Calculated properties

formula & case & theory & cell volume normalized per cation site [Å3] & c/a ratio \\
\hline
h-BN-like GaN with 4.17% Nd substitution on the cation sublattice, layers constrained to be planar & cell and ions relaxed to zero stress, single Ga$_{46}$Nd$_2$N$_{48}$ SQS cell & r²SCAN+rVV10 & 22.85 & 1.420 \\